{"compound": "fluorinated (1̄11)-oriented slab of monoclinic HfO₂ with 18.3 × 10¹⁴ fluorine atoms per cm²", "system": "ligand transfer F* + Ga(CH3)3 → CH3* + GaF(CH3)2, which hands CH3 to a top Hf atom (originally bonded to 5 F and 3 O), 1.31 nm² cell", "method": "r2SCAN+rVV10", "remark": "the starting site has a lower form; the surface is metastable, as it has a lower form", "C-Hf separation at the saddle point (bond formed in the reaction) [Å]": 2.40, "Ga-F separation at the saddle point (bond formed in the reaction) [Å]": 1.94, "r(Ga-C) at the TS, bond broken [Å]": 2.40, "r(F-Hf) at the TS, bond broken [Å]": 2.03, "lower bound on the imaginary-mode wavenumber of the transition state [cm⁻¹]": 72}